| Compound | Space group | Method | Colour CIELAB (L*) | Colour CIELAB (a*) | Colour CIELAB (b*) | Colour CIELAB (C*) |
|---|---|---|---|---|---|---|
| orthorhombic ZrSbSe | #71 | DFT (r2SCAN) | 73 | 2 | 1 | 2 |
| orthorhombic Zn5AgMg6 | #65 | DFT (r2SCAN) | 93 | 5 | 2 | 5 |
| tetragonal Zn4Au4Ag5 | #87 | DFT (r2SCAN) | 90 | 2 | 8 | 9 |
| Sc2NbZn6 | P6/mmm | DFT (r2SCAN) | 75 | 1 | -1 | 1 |
| orthorhombic Zn6ZrMg5 | #65 | DFT (r2SCAN) | 85 | 0.00 | 1 | 1 |
| orthorhombic In4PtIrSr2 | #38 | DFT (r2SCAN) | 74 | 5 | -1 | 5 |
| hexagonal ZnLaGe | #194 | DFT (r2SCAN) | 74 | 5 | 2 | 5 |
| tetragonal Ga12ZnAg3 | #123 | DFT (r2SCAN) | 95 | 0.00 | 0.00 | 0.00 |